Simulation summary

Task: estimate the DFT-PBE result for Ga2Al2P3As (space group Amm2) (1 + 1 superlattice).
Answer: hole effective mass (harmonic mean over directions) 0.237 m_0

Task: estimate the DFT-PBEsol result for InScB2O6 (space group R32) (2 + 2 superlattice) (remark: doubtful).
Answer: hole effective mass (harmonic mean over directions) 1.652 m_0

Task: estimate the DFT-PBEsol result for SnHfGeSiO8 (space group Cmmm) (2 + 2 superlattice).
Answer: hole effective mass (harmonic mean over directions) 1.519 m_0

Task: estimate the optB88-vdW result for Zn4Se2TeS (space group Pm) (1 + 1 superlattice).
Answer: hole effective mass (harmonic mean over directions) 0.252 m_0

Q: What does DFT-PBE give for GaAlIn2Sc2N6 (space group Cm) (1 + 1 superlattice) (remark: doubtful)?
A: The hole effective mass (harmonic mean over directions) is 2.071 m_0.

Task: estimate the DFT-PBE result for Al2SbAs (space group Pmc21) (1 + 1 superlattice).
Answer: hole effective mass (harmonic mean over directions) 0.227 m_0

Q: What does DFT-PBE give for TlKTeCl6 (space group R-3m) (2 + 2 superlattice)?
A: The hole effective mass (harmonic mean over directions) is 2.015 m_0.

Task: estimate the optB88-vdW result for Zn2SeS (space group Pmn21).
Answer: hole effective mass (harmonic mean over directions) 0.328 m_0

Task: estimate the DFT-r2SCAN result for Al3PSbAs (space group Pmm2) (1 + 1 superlattice).
Answer: hole effective mass (harmonic mean over directions) 0.319 m_0

Task: estimate the PBE+D3(BJ) result for cubic cesium tin tribromide (space group Pm-3m).
Answer: hole effective mass (harmonic mean over directions) 0.042 m_0

Q: What does DFT-PBEsol give for the scandium indium gallium oxide ScInGa2O6 (space group R3) (2 + 2 superlattice) (remark: doubtful)?
A: The hole effective mass (harmonic mean over directions) is 2.583 m_0.

Task: estimate the DFT (LDA) result for Mg4SSeTe2 (space group P4mm).
Answer: hole effective mass (harmonic mean over directions) 0.540 m_0

Task: estimate the DFT-PBEsol result for SnSi2GeO8 (space group P-4m2) (2 + 2 superlattice).
Answer: hole effective mass (harmonic mean over directions) 2.734 m_0

Q: What does DFT-PBE give for the cesium rubidium oxide CsRbO2 (space group Pmmn) (1 + 1 superlattice)?
A: The hole effective mass (harmonic mean over directions) is 2.793 m_0.

Task: estimate the DFT (LDA) result for SnGeSeS (space group Pm).
Answer: hole effective mass (harmonic mean over directions) 0.428 m_0

Q: What does revTPSS give for PtPdTi2GeSi (space group Pmm2) (1 + 1 superlattice)?
A: The hole effective mass (harmonic mean over directions) is 0.796 m_0.

Q: What does DFT (LDA) give for the tantalum niobium nitride TaNbN2 (space group Pmm2) (2 + 2 superlattice) (remark: doubtful)?
A: The hole effective mass (harmonic mean over directions) is 0.173 m_0.

Task: estimate the DFT-PBE result for K2ClBr (space group R-3m) (remark: doubtful).
Answer: hole effective mass (harmonic mean over directions) 1.840 m_0

Task: estimate the DFT (LDA) result for AlScB2N4 (space group P3m1) (1 + 1 superlattice).
Answer: hole effective mass (harmonic mean over directions) 0.776 m_0

Task: estimate the DFT-PBE result for ZnCdSeS (space group Pmm2) (3 + 3 superlattice).
Answer: hole effective mass (harmonic mean over directions) 0.261 m_0

Q: What does DFT-PBE give for MgCd2ZnTe4 (space group Cm)?
A: The hole effective mass (harmonic mean over directions) is 0.217 m_0.

Q: What does DFT-PBEsol give for GaInPAs (space group Pmm2) (1 + 1 superlattice) (remark: doubtful: the gap is so narrow that the bands may be inverted)?
A: The hole effective mass (harmonic mean over directions) is 0.063 m_0.

Task: estimate the DFT-r2SCAN result for K4Cl2IBr (space group P2/m) (1 + 1 superlattice) (remark: doubtful).
Answer: hole effective mass (harmonic mean over directions) 1.343 m_0

Q: What does PBE+D3(BJ) give for tungsten sulfoselenide (space group P-3m1) (2 + 2 superlattice)?
A: The hole effective mass (harmonic mean over directions) is 0.750 m_0.

Q: What does BLYP give for LaYAl2O6 (space group R32) (1 + 1 superlattice) (remark: doubtful)?
A: The hole effective mass (harmonic mean over directions) is 1.032 m_0.

Task: estimate the DFT-PBE result for CdZnS2 (space group P-4m2).
Answer: hole effective mass (harmonic mean over directions) 0.327 m_0

Q: What does rev-vdW-DF2 give for Sn2ZrHfS4Se4 (space group P3m1) (2 + 2 superlattice)?
A: The hole effective mass (harmonic mean over directions) is 0.615 m_0.

Task: estimate the DFT-r2SCAN result for HfGeZr2O8 (space group P1) (2 + 2 superlattice) (remark: doubtful).
Answer: hole effective mass (harmonic mean over directions) 2.574 m_0

Task: estimate the DFT-PBE result for the scandium gallium oxide ScGaO3 (space group P63/mmc).
Answer: hole effective mass (harmonic mean over directions) 1.095 m_0

Task: estimate the DFT-PBE result for In2Al2SbAs2P (space group Pmm2) (1 + 1 superlattice) (remark: doubtful).
Answer: hole effective mass (harmonic mean over directions) 0.350 m_0

Q: What does DFT-r2SCAN give for the cesium cadmium lead bromide Cs2CdPbBr6 (space group P4/mmm) (2 + 2 superlattice)?
A: The hole effective mass (harmonic mean over directions) is 0.224 m_0.

Q: What does DFT-r2SCAN give for CsKSn2P2 (space group P3m1) (2 + 2 superlattice)?
A: The hole effective mass (harmonic mean over directions) is 0.473 m_0.